First-principles data

| Formula | Space group | Case | Functional | Result |
|---|---|---|---|---|
| BrClH₂K₄ | P2/m | under 4 GPa | DFT-r2SCAN | lowest zone-centre optic mode frequency (negative when imaginary) 51.04 cm-1; average ε_∞ 2.616; polarization-averaged long-wavelength refractive index 1.617 |
| AlB2-type ZrB2 | P6/mmm | +0.5% biaxial strain in the (10-10) plane | DFT-HSE06 | lowest zone-centre optic mode frequency (negative when imaginary) 460.9 cm-1 |
| zinc bismuth telluride ZnBiTe | Pmn2₁ | with the lattice vectors of NiBiTe | SevenNet-0 (machine-learned potential) | lowest zone-centre optic mode frequency (negative when imaginary) 35.80 cm-1 |
| cadmium magnesium sulfide CdMg₃S₄ | R3m | under 0.5 GPa | SevenNet-0 (machine-learned potential) | lowest zone-centre optic mode frequency (negative when imaginary) 46.93 cm-1 |
| calcium oxide CaO₃ | Aea2 | (001)-plane biaxial strain: +0.5% | DFT-PBEsol | lowest zone-centre optic mode frequency (negative when imaginary) 87.61 cm-1; average ε_∞ 3.273; polarization-averaged long-wavelength refractive index 1.809 |
| 8H-ZnS | P63mc | -1.2% biaxial strain in the (10-10) plane | DFT-HSE06 | lowest zone-centre optic mode frequency (negative when imaginary) 33.13 cm-1 |
| Zr-Rh-Li compound ZrRh₂Li | P4/mmm | shear strain of +1.2% between the [110] and [001] directions | DFT-PBEsol | lowest zone-centre optic mode frequency (negative when imaginary) 121.8 cm-1 |
| zirconium titanium oxide ZrTiO₄ | Pc | with the lattice vectors of HfZrO₄ | DFT-r2SCAN | lowest zone-centre optic mode frequency (negative when imaginary) 93.12 cm-1 |
| Pt-In-Al compound Pt₆InAl | P4/mmm | - | DFT-HSE06 | lowest zone-centre optic mode frequency (negative when imaginary) 73.61 cm-1 |
| BaISe | Immm | with the lattice vectors of BaTeI | DFT-PBEsol | lowest zone-centre optic mode frequency (negative when imaginary) 36.59 cm-1 |
| Cs₄Cu₄SeTe₃ | Cm | uniaxial strain ∥ [100]: -4.5% | DFT-PBEsol | lowest zone-centre optic mode frequency (negative when imaginary) 15.22 cm-1; average ε_∞ 4.862; polarization-averaged long-wavelength refractive index 2.205 |
| SrMnCoP2 | I-4m2 | - | PET-OMat-S (machine-learned potential) | lowest zone-centre optic mode frequency (negative when imaginary) 111.3 cm-1 |
| bismuth aluminum fluoride BiAlF₆ | R3̄ | under 4 GPa | DFT-r2SCAN | lowest zone-centre optic mode frequency (negative when imaginary) 110.4 cm-1 |
| Ga₃InPSb₃ | P3m1 | - | rVV10+SOC | lowest zone-centre optic mode frequency (negative when imaginary) 26.85 cm-1 |
| beryllium mercury cadmium sulfide BeHgCdS₃ | Imm2 | - | DFT-PBEsol | lowest zone-centre optic mode frequency (negative when imaginary) 29.23 cm-1 |
| Al5P3As2 | Imm2 | at 1 GPa | DFT-r2SCAN | lowest zone-centre optic mode frequency (negative when imaginary) 85.90 cm-1; Tr(κ_L)/3 at 300 K 46.47 W/mK; average lattice thermal conductivity of the isotopically pure crystal at 300 K 46.47 W/mK |